Computed values

compound & space group & method & calculated width of the largest electronic gap close to E_F [eV] & calculated energy gap between occupied and unoccupied states [eV] \\
\hline
Ga3AlSb2As2 & P-4m2 & DFT (r2SCAN) & 0.779 & 0.779 \\